* CsCl-type RbBr [Pm-3m]: GW (G₀W₀@PBE) calculated VBM–CBM gap 6.32 eV; vs lab value: RbBr (rocksalt, Fm-3m): band gap 7.4 eV
* Li$_{3}$Fe$_{3}$MnO$_{8}$ [R$\bar{3}$m]: PBE+U formation energy per atom -1.95 eV/atom